formula, space group, method, average interband contribution to Im(ε) in the 800–2500 nm range
Ga₂AgMgBa, #44, r2SCAN, 27
GaZn₂LaGe, #129, r2SCAN, 37
Sn₄IrLi, #140, r2SCAN, 28
Zr₂HfC₂, #71, r2SCAN, 17
PrAgSb2, P4/nmm, r2SCAN+rVV10, 16
Sn₄NiY₂, #38, r2SCAN, 28
In₂Zr₄CN, #164, r2SCAN, 28
Al₅Ta, #182, r2SCAN, 36
Ni₂Hf₄SbP, #6, r2SCAN, 34
Ag₂Cu₂Pd₅, #2, r2SCAN, 42
AuGeSe, #29, r2SCAN, 21
In₂ZnIr₃, #123, r2SCAN, 23
CoMg₂B₆, #55, r2SCAN, 11
Sc3Te4, Pbam, r2SCAN+rVV10, 5.8
CrV₆Ge, #38, r2SCAN, 52
Al₃Co₂Mn, #123, r2SCAN, 29